At the TASK level, Sr3BiBr3 (space group Pm-3m) shows a theoretical smallest direct gap of 2.872 eV.